According to r²SCAN+U+rVV10, NiSeO3 in C2/m has an effective mass of holes at 3° to the a-axis of 4.5 m_e, a b-axis hole effective mass of 5.3 m_e and a mh at 3° to the (001) plane normal of 27 m_e. According to r²SCAN+rVV10, Ba3AlSe4Cl in Pnma has a b-axis hole effective mass of 0.75 m_e, a c-axis hole mass mh,c of 1.3 m_e and an effective mass of holes in the a direction of 4.4 m_e. According to r2SCAN meta-GGA, Rb5CuO2(CO3) in Pmm2 has an effective mass of holes in the a direction of 1.2 m_e, a c-axis hole mass mh,c of 37 m_e and a b-axis hole effective mass of 50 m_e. According to r2SCAN meta-GGA, stannite-type Cu2FeGeS4 has a m* of holes parallel to the (001) plane of 2.5 m_e and a c-axis hole mass mh,c of 2.9 m_e. According to r2SCAN meta-GGA, La3MnGaS7 in P63 has a m* of holes parallel to the (001) plane of 4.6 m_e and a c-axis hole mass mh,c of 4.8 m_e. At the r²SCAN+rVV10 level, claudetite (As2O3) in P21/c shows a hole effective mass mh* normal to the (001) plane of 2.2 m_e, a b-axis hole effective mass of 2.3 m_e and an effective mass of holes in the a direction of 3.1 m_e. According to r²SCAN+rVV10, C5H5Cl2Ru in C2/c has a hole effective mass at 28° from [101] of 16 m_e, a b-axis hole effective mass of 18 m_e and a hole effective mass at 11° from [10−1] of 50 m_e. According to r2SCAN meta-GGA, Rb3HgPd2F9 in P-3m1 has a m* of holes parallel to the (001) plane of 1.5 m_e and a c-axis hole mass mh,c of 1.7 m_e. At the r²SCAN+rVV10 level, Cu5(NH3)4(CN)6 in P21/c shows a hole effective mass mh* at 23° from the (100) normal of 1.8 m_e, a b-axis hole effective mass of 3.0 m_e and a hole effective mass at 2° from [10−1] of 26 m_e. At the r²SCAN+rVV10 level, C12H12Dy2N2O16 in P-1 shows a hole effective mass at 19° from [1−10] of 5.0 m_e, an effective mass of holes at 25° to the a-axis of 6.4 m_e and a mh at 10° to the (001) plane normal of 19 m_e. At the r²SCAN+rVV10 level, WOCl4 in I4 shows a m* of holes parallel to the (001) plane of 7.6 m_e and a c-axis hole mass mh,c of 31 m_e. According to r²SCAN+rVV10, BaYCuTe2S in Cmcm has an effective mass of holes in the a direction of 0.29 m_e, a b-axis hole effective mass of 0.69 m_e and a c-axis hole mass mh,c of 2.1 m_e.